Computed values

With r²SCAN+rVV10, we obtain for the (0001) surface of InGeSe3 (space group P-31m) (ending in 3 Se over Ge) a surface energy of 0.14 J/m2. Calculations on the (110) surface of Sr2Al2O5 (space group Ima2) (ending in half a plane of Al over SrO, from the bulk band edges) with r2SCAN meta-GGA yield an electron affinity of 0.32 eV. With HSE06 hybrid DFT, we obtain for interstitial As in BaAgAs (space group P63/mmc) (remark: further charges may be stable) a transition level above valence band (0/-1) of 0.00 eV and a transition level below conduction band (0/-1) of 0.69 eV. Calculations on a (101)-oriented surface of Sr2IrPd3Sn4 (space group P-4m2) (terminated by a half layer of Sr over IrSn) with r2SCAN meta-GGA yield a work function of 2.88 eV. With r2SCAN meta-GGA, we obtain for the (101) surface of Cu2InAlS4 (space group I-4) (ending in Cu over S and Cu and, on the other side, ending in S over Al) a mean surface energy of 0.59 J/m² and a mean tensile surface stress averaged over directions of -0.1 N/m. With r²SCAN with HSE06 band edges, we obtain for the Si self-interstitial (Si_i) in pseudocubic Si3P4 (space group P-43m) (at the defect's most favorable μ limit) (remark: further charges may be stable) a formation energy with Fermi level in mid gap of 1.42 eV. Calculations on a chemically disordered alloy of Rh0.5V1.5O3 (space group C2/c) with r²SCAN+U yield a mean sizes of spin moments in atomic spheres (V) of 1.46 μB. Calculations on the N-Mg pair (N_O–Mg_Si) in low quartz (silica) with HSE06 hybrid DFT (remark: Mg_Si–N_O can rearrange into a lower defect; shallow levels aren't counted) yield a highest stable charge of 2 e. With r2SCAN meta-GGA, we obtain for a (011)-oriented surface of ZrTi (space group Amm2) (terminated by Ti over Zr) a work function of 3.58 eV. With r2SCAN meta-GGA, we obtain for a (100)-oriented surface of Fe2Pt3 (space group Fdd2) (terminated by Pt over Fe) a moment within spheres of topmost atoms (Pt) of 0.39 μB and a moment within spheres of topmost atoms (Fe) of 3.42 μB. Calculations on a (001)-oriented surface of Sr2MnMoO6 (space group P21/c) (terminated by 2 O over MnMo, from the bulk band edges) with r²SCAN+U yield an electron affinity of 3.82 eV. With r2SCAN meta-GGA, we obtain for a dilute Mn dopant in awaruite (FeNi3) (remark: it replaces Fe) a heat of solution at saturation of -0.03 eV, a change of volume of 1.4 Å³ per solute atom and a solute moment of 3.6 μB.